First-principles data

Task: estimate the r2SCAN result for a neutral Li interstitial in SnGe15 in Cm (48-atom cell).
Answer: maximum host-atom displacement Δr_max 0.073 Å

Task: estimate the r2SCAN result for a neutral interstitial carbon atom in SrIr₂GaSn in P4/nmm, tetragonal (30-site supercell).
Answer: maximum host-atom displacement Δr_max 0.606 Å

Q: What does r2SCAN give for a neutral Mg interstitial in MgCd7S4Se4 in P1 (32-atom cell)?
A: The maximum host-atom displacement Δr_max is 2.771 Å.

Task: estimate the r2SCAN result for a neutral interstitial nitrogen atom in Ag₄Cu₃ in R3̄m, rhombohedral (28-site supercell).
Answer: maximum host-atom displacement Δr_max 0.141 Å

Q: What does PBEsol give for a neutral interstitial boron atom in CrPd₁₄Ag in P4/mmm, tetragonal (32-site supercell)?
A: The maximum host-atom displacement Δr_max is 0.090 Å.

Q: What does r2SCAN give for a neutral manganese self-interstitial in Cs₂LiMnH₆ in P3̄, trigonal (30-site supercell)?
A: The maximum host-atom displacement Δr_max is 1.271 Å.

Q: What does r2SCAN give for a neutral missing gold atom (site 3 of 4) in PdAu₉Ag₂ in P4/mmm, tetragonal (24-site supercell)?
A: The maximum host-atom displacement Δr_max is 0.049 Å.

Task: estimate the HSE06 result for a neutral F interstitial in CsClF6 in R-3 (24-atom cell).
Answer: maximum host-atom displacement Δr_max 1.119 Å

Task: estimate the r2SCAN result for a neutral interstitial oxygen atom in AgAl in C2/m, monoclinic (24-site supercell).
Answer: maximum host-atom displacement Δr_max 0.179 Å

Task: estimate the r2SCAN result for a neutral Se vacancy in PbSn2SSe2 in I4/mmm (30-atom cell) (remark: doubtful: the cells may differ in a second way, such as a distortion that only some of them made, so their differences needn't come from the stated change).
Answer: maximum host-atom displacement Δr_max 0.413 Å

Q: What does r2SCAN give for a neutral sodium self-interstitial in NaBa₃Ru₂O₉ in P3̄m1, trigonal (30-site supercell)?
A: The maximum host-atom displacement Δr_max is 0.640 Å.

Task: estimate the r2SCAN result for a neutral silver self-interstitial in RbAg₃Se₂ in P3̄m1, trigonal (36-site supercell).
Answer: maximum host-atom displacement Δr_max 2.599 Å